First-principles data

NH3 on Cl/Mo(110) at an Cl precoverage of 8.9 atoms/nm², supercell area of 1.12 nm² by rev-vdW-DF2 (remark: the layer rearranges into a higher form than its reference, and a lower one may exist) -> shortest N-Mo distance (adsorbate N, surface Mo) 2.26 Å, d(N–H) in the adsorbate 1.03 Å